Q: What does rev-vdW-DF2 give for a cluster of 4 Pd atoms on adsorbate-free Si(100) in the p(2×2) buckled-dimer reconstruction (unreacted adsorbed state) (remark: the same calculation in r2SCAN+rVV10 missed its lab check; an atom lies within the surface; rests on an intact structure that is metastable against reacting with the surface; the flat form isn't level)?
A: The energy of the non-flat (heaped or upright) geometry referenced to the flat-lying geometry is 0.65 eV.

Q: What does rev-vdW-DF2 give for rhodium cluster (4 atoms) on SiO2 (α-cristobalite, (101) surface, 4.9 NH2 per nm²) (unreacted adsorbed state) (remark: the same calculation in r2SCAN+rVV10 missed its lab check; may include a change of the surface itself; rests on an intact structure that is metastable against reacting with the surface; the surface is metastable, as it has a lower form; the flat form isn't level)?
A: The energy of the non-flat (heaped or upright) geometry referenced to the flat-lying geometry is -0.59 eV.

Task: estimate the PBEsol result for a cluster of 2 Fe atoms on the bare MgO(100) surface (unreacted adsorbed state) (remark: the same calculation in r2SCAN+rVV10 missed its lab check; the heaped form may be barely stable, or a saddle).
Answer: energy of the non-flat (heaped or upright) geometry referenced to the flat-lying geometry 0.66 eV

Q: What does r2SCAN+rVV10 give for adsorbed Mn cluster of size n = 5 on Pt(111) (unreacted adsorbed state) (remark: this method missed its lab check)?
A: The energy of the non-flat (heaped or upright) geometry referenced to the flat-lying geometry is 1.79 eV.

Q: What does r2SCAN+rVV10 give for Fe ad-cluster of 5 atoms on a freestanding MoS2 sheet one layer thick, lacking one in 16 of its top S atoms (unreacted adsorbed state) (remark: this method missed its lab check; the flat form isn't level)?
A: The energy of the non-flat (heaped or upright) geometry referenced to the flat-lying geometry is -1.37 eV.

Q: What does PBEsol give for a cluster of 3 zinc atoms on hydroxylated monoclinic HfO2(-111) with 2.3 terminal OH per nm² and 2.3 bridging OH per nm² (unreacted adsorbed state) (remark: the same calculation in r2SCAN+rVV10 missed its lab check)?
A: The energy of the non-flat (heaped or upright) geometry referenced to the flat-lying geometry is 0.01 eV.

Task: estimate the r2SCAN+rVV10 result for a 5-atom Re cluster on Ta(110) (unreacted with the surface) (remark: this method missed its lab check).
Answer: energy of the non-flat (heaped or upright) geometry referenced to the flat-lying geometry 2.21 eV

Q: What does r2SCAN+rVV10 give for a cluster of 2 Mg atoms on the bare InP(110) surface (unreacted adsorbed state) (remark: this method missed its lab check; the flat form isn't level)?
A: The energy of the non-flat (heaped or upright) geometry referenced to the flat-lying geometry is 0.91 eV.

Q: What does r2SCAN+rVV10 give for a cluster of 6 In atoms on the bare GaAs(110) surface (unreacted adsorbed state) (remark: this method missed its lab check; the flat form isn't level)?
A: The energy of the non-flat (heaped or upright) geometry referenced to the flat-lying geometry is 0.59 eV.

Q: What does r2SCAN+rVV10 give for a supported Co_4 cluster on θ-TaN(0001) terminated by a complete NH layer at the next N positions (unreacted adsorbed state) (remark: this method missed its lab check; rests on an intact structure that is metastable against reacting with the surface; the program warned about an electronic state; the slab's magnetism may be an artefact; an idealized termination)?
A: The energy of the non-flat (heaped or upright) geometry referenced to the flat-lying geometry is -0.40 eV.

Task: estimate the PBEsol result for a supported Nb_6 cluster on bare TiN(111), Ti-terminated (unreacted adsorbed state) (remark: the same calculation in r2SCAN+rVV10 missed its lab check; a larger cell may hold a lower, longer shape; the slab's magnetism may be an artefact).
Answer: energy of the non-flat (heaped or upright) geometry referenced to the flat-lying geometry 0.23 eV

Q: What does PBEsol give for a 5-atom W cluster on bare monoclinic ZrO2(-111) (unreacted with the surface) (remark: the same calculation in r2SCAN+rVV10 missed its lab check; rests on an intact structure that is metastable against reacting with the surface)?
A: The energy of the non-flat (heaped or upright) geometry referenced to the flat-lying geometry is -1.26 eV.

Q: What does PBEsol give for the Ir_5 cluster on fluorinated α-Al2O3(0001) (15.3 bridging F/nm²) (unreacted adsorbed state) (remark: the same calculation in r2SCAN+rVV10 missed its lab check; the flat form isn't level)?
A: The energy of the non-flat (heaped or upright) geometry referenced to the flat-lying geometry is -0.26 eV.

Q: What does r2SCAN+rVV10 give for the Al_3 cluster on a 1T-SnS2 monolayer (unreacted adsorbed state) (remark: this method missed its lab check; rests on an intact structure that is metastable against reacting with the surface; the flat form isn't level)?
A: The energy of the non-flat (heaped or upright) geometry referenced to the flat-lying geometry is -0.48 eV.

Q: What does r2SCAN+rVV10 give for a 5-atom Zn cluster on Ti(0001) (unreacted with the surface) (remark: this method missed its lab check; a larger cell may hold a lower, longer shape; the slab's magnetism may be an artefact; the heaped form may be barely stable, or a saddle)?
A: The energy of the non-flat (heaped or upright) geometry referenced to the flat-lying geometry is 1.17 eV.

Task: estimate the r2SCAN+rVV10 result for a 3-atom rhenium nucleus on the surface of monolayer MoSe2 (unreacted adsorbed state) (remark: this method missed its lab check; rests on an intact structure that is metastable against reacting with the surface).
Answer: energy of the non-flat (heaped or upright) geometry referenced to the flat-lying geometry -0.97 eV

Task: estimate the RPBE result for a cluster of 4 Ag atoms on the bare RuO2(110) surface (unreacted adsorbed state) (remark: the same calculation in r2SCAN+rVV10 missed its lab check; the slab's magnetism may be an artefact).
Answer: energy of the non-flat (heaped or upright) geometry referenced to the flat-lying geometry 0.02 eV

Task: estimate the HSE06+D3(BJ)//r2SCAN+rVV10 result for the Sn_4 cluster on a 1T-PtSe2 monolayer (unreacted adsorbed state) (remark: the same calculation in r2SCAN+rVV10 missed its lab check; the program warned about an electronic state).
Answer: energy of the non-flat (heaped or upright) geometry referenced to the flat-lying geometry 0.59 eV

Q: What does r2SCAN+rVV10 give for a cluster of 3 Mn atoms on the bare ZrN(100) surface (unreacted adsorbed state) (remark: this method missed its lab check; its magnetic state differs between methods)?
A: The energy of the non-flat (heaped or upright) geometry referenced to the flat-lying geometry is 0.38 eV.

Q: What does r2SCAN+rVV10 give for Bi_5 on clean rutile TiO2(110) (unreacted adsorbed state) (remark: this method missed its lab check; depends on the slab's thickness)?
A: The energy of the non-flat (heaped or upright) geometry referenced to the flat-lying geometry is -1.01 eV.

Q: What does r2SCAN+rVV10 give for a cluster of 6 Pt atoms on the bare NiAl(110) surface (unreacted adsorbed state) (remark: this method missed its lab check; a larger cell may hold a lower, longer shape)?
A: The energy of the non-flat (heaped or upright) geometry referenced to the flat-lying geometry is 0.77 eV.

Q: What does rev-vdW-DF2 give for a supported cluster of 3 iron atoms on bare β-Si3N4(0001) (unreacted adsorbed state) (remark: the same calculation in r2SCAN+rVV10 missed its lab check; an atom lies within the surface; the surface is metastable, as it has a lower form)?
A: The energy of the non-flat (heaped or upright) geometry referenced to the flat-lying geometry is 1.35 eV.

Task: estimate the PBEsol result for a 6-atom Pt cluster on bare TiC(100) (unreacted with the surface) (remark: the same calculation in r2SCAN+rVV10 missed its lab check; a larger cell may hold a lower, longer shape).
Answer: energy of the non-flat (heaped or upright) geometry referenced to the flat-lying geometry -0.22 eV

Task: estimate the rev-vdW-DF2 result for a 6-atom Mn cluster on monolayer MoTe2 (unreacted with the surface) (remark: the same calculation in r2SCAN+rVV10 missed its lab check; rests on an intact structure that is metastable against reacting with the surface; its magnetic state differs between methods).
Answer: energy of the non-flat (heaped or upright) geometry referenced to the flat-lying geometry -0.74 eV

Q: What does r2SCAN+rVV10 give for adsorbed Mg cluster of size n = 5 on Rh(111) (unreacted adsorbed state) (remark: this method missed its lab check; the program warned about an electronic state; the slab's magnetism may be an artefact)?
A: The energy of the non-flat (heaped or upright) geometry referenced to the flat-lying geometry is 1.39 eV.

Q: What does r2SCAN+rVV10 give for Zn_n (n = 5) on O-precovered Ru(0001) (¼ ML O in hcp hollows, 2×2 periodicity) (unreacted adsorbed state) (remark: this method missed its lab check; a larger cell may hold a lower, longer shape; rests on an intact structure that is metastable against reacting with the surface; the slab's magnetism may be an artefact)?
A: The energy of the non-flat (heaped or upright) geometry referenced to the flat-lying geometry is 0.73 eV.

Q: What does RPBE give for a 6-atom W cluster on bare C54 TiSi2, (001) face (unreacted adsorbed state) (remark: the same calculation in r2SCAN+rVV10 missed its lab check; rests on an intact structure that is metastable against reacting with the surface; the thin slab distorts; the surface is metastable, as it has a lower form)?
A: The energy of the non-flat (heaped or upright) geometry referenced to the flat-lying geometry is -0.45 eV.

Q: What does RPBE give for a 4-atom Co cluster on bare CoSi2(111), ending in a Si-Co-Si trilayer (unreacted adsorbed state) (remark: the same calculation in r2SCAN+rVV10 missed its lab check; the flat form isn't level)?
A: The energy of the non-flat (heaped or upright) geometry referenced to the flat-lying geometry is 3.87 eV.

Q: What does PBEsol give for a 5-atom Sb cluster on bare RuAl(110) (unreacted with the surface) (remark: the same calculation in r2SCAN+rVV10 missed its lab check)?
A: The energy of the non-flat (heaped or upright) geometry referenced to the flat-lying geometry is 1.71 eV.